| Formula | Case | Functional | Remark | Result |
|---|---|---|---|---|
| the second intermediate in the aqueous cleavage of the Mo-O bond of MoO2(OH)-OMoO2OH (a cluster model of MoO3) by H2O2 (keeping its O-O bond) | 3 further explicit waters, etchant at 1 mol/L, a path on which the metal first binds the new group; at this point: with the bond whole and a new group other than water on the metal | B3LYP-D4/C-PCM | - | Mo-O distance (bond to the leaving group) 1.927 Å |
| distorted form of the adsorbate-free c-TaN(100) surface | surface Ta atom (bonded to H and 5 N; 0.7 Å below the adsorbate-free surface's top heavy atom; one of 2 alike) beside intact adsorbed SiH2(NEt2)2, coverage 0.65 per nm² | r2SCAN ΔSCF on r2SCAN+rVV10 geometries | its lab check passed, but had no case like this; the thin slab distorts; the surface is metastable, as it has a lower form; the slab is probably too thin, so it may be 0.4 eV off; its calibration, in a metal, may not carry over | core-level Ta 4f7/2 binding energy (from the Fermi level, calibrated to one measured line) 23.72 eV |
| bare α-quartz SiO2(0001), closed by siloxane bridges | surface O atom (bonded to Si, and to Hf of the adsorbate; 0.1 Å above the adsorbate-free surface's top heavy atom) beside the adsorbed product of the step HfCl4 → HfCl3* + Cl*, coverage 0.70 per nm² | HSE06 ΔSCF on r2SCAN+rVV10 geometries | its lab check passed, but had no case like this; the product may have lower forms | core-level O 1s binding energy (from the vacuum level of the adsorbate-free surface, calibrated to one measured line) 536.80 eV; core-level O 1s binding-energy shift (relative to the substrate's own line) -1.50 eV |
| Co(PF3)2* dissociation into Co(PF3)* and PF3* on the Co/Si-terminated CoSi2(110) surface | - | RPBE//rev-vdW-DF2 | this method puts whole depositions too far uphill | reaction energy (each species adsorbed separately) -1.59 eV |
| the third transition state in the aqueous cleavage of the Si-N bond of Si(NH2)F2-N(SiH3)2 (a cluster model of silicon nitride) by two HF | 3 further explicit waters, etchant at 1 mol/L, its parts already together, associative path; at this point: 2 H transfers | ωB97M-V/SMD//B3LYP-D4 | - | Si-N Wiberg bond order (bond to the leaving group) 0.52; intrinsic atomic orbital charge on the central Si 1.92 e; intrinsic atomic orbital charge on the leaving N -1.26 e |
| corundum (Al2O3) | (C_O–La_Al) defect complex, charge 0 | r²SCAN | - | Bader charge of Al (one atom 2.2 Å from the defect's centre) 2.46 e; Bader charge of Al (mean over 2 atoms 2.3 Å from the defect's centre) 2.46 e; Bader charge of O (one atom 2.5 Å from the defect's centre) -1.63 e; Bader charge of O (one atom 2.6 Å from the defect's centre) -1.65 e; Bader charge of O (one atom 2.7 Å from the defect's centre, the lower in value of 2 sorts there) -1.68 e; Bader charge of O (one atom 2.7 Å from the defect's centre, the higher in value of 2 sorts there) -1.62 e |
| Mo replacing Si at the CoSi2(111)/graphene-bilayer coincidence interface (Si-terminated CoSi2) | one solute atom per 1.10 nm², matched at 3:7 surface cells, rotated by 10.9°, graphene strained by 0.1% and 0.1% | rev-vdW-DF2 | not checked against measurements; an idealized interface, with no sites tried inside the graphene | segregation energy from a substitutional site in bulk CoSi2 (negative if bound) (most stable site) -0.23 eV |
| amorphous In-Ga oxide (In:Ga = 1:2) | In atom (bonded to 6 O; to 5 O without the defect; 3.37 Å from the defect) at an O vacancy (charge +2; the missing O was bonded to 2 Ga; nearest metals Ga at 2.2 Å, Ga at 2.7 Å, Ga at 2.9 Å, In at 3.4 Å and In at 3.5 Å) | LAK on r2SCAN geometries | such values missed their lab check, which had only other elements; a learned potential made the glass | quadrupole coupling C_Q of ¹¹⁵In 223 MHz |
| PtSSe (Se-Pt-S from the bottom) on PtSe2 bilayer in AbC AbC stacking | sites lettered from the bottom, anions in capitals, strained to a common lattice | rev-vdW-DF2 with spin-orbit coupling | not checked against measurements | valence band maximum relative to the vacuum above (at 0.21 of the way from Γ to K) -5.854 eV; share of the valence band maximum on layer 1 from the bottom 61 %; share of the valence band maximum on layer 2 from the bottom 39 %; conduction band minimum relative to the vacuum above (at 0.52 of the way from Γ to M) -5.402 eV; share of the conduction band minimum on layer 1 from the bottom 55 %; share of the conduction band minimum on layer 2 from the bottom 45 % |
| GaN(0001) with a 3:1 OH:H2O termination of the top-layer Ga atoms | reaction O-H* + WF6 → O-WF5* + HF (first ligand exchange), 1.05 nm² cell | RPBE//r2SCAN+rVV10 | not checked against measurements; other bonds change too; the polar slab has an unscreened field | adsorption energy before reaction (negative if bound) 0.09 eV; reaction energy (from the separated reactants to the separated products) 0.08 eV; reaction energy (from the separated reactants to the adsorbed products, before desorption) 0.01 eV; desorption energy of the gaseous product 0.07 eV |
| amorphous Ga-Zn oxide (Ga:Zn = 1:2) | O atom (bonded to 2 Ga and 1 Zn at 1.83 to 1.92 Å), defect-free, quenched sample 3 | r2SCAN with semicore states | such values missed their lab check; a learned potential made the glass | quadrupole coupling C_Q of ¹⁷O 4.25 MHz |
| single S atom on free-standing monolayer 1H-WSe2 with two Se vacancies, one per face, as close together as possible | - | rev-vdW-DF2 on r2SCAN+rVV10 geometries | r2SCAN+rVV10 missed the one such barrier measured; bonds of the sheet break open; partly strain, at r2SCAN+rVV10's lattice constant | energy relative to the free atom (at the transition state for passing through) -3.67 eV; energy relative to an adatom on the pristine sheet (at the transition state for passing through) -1.89 eV |